r²SCAN+D4 gives Ga6Sb5Se6 (space group P2) a density of 4.95 g cm⁻³ and a decomposition energy ΔEd (compound minus competing phases) of 43 meV atom⁻¹.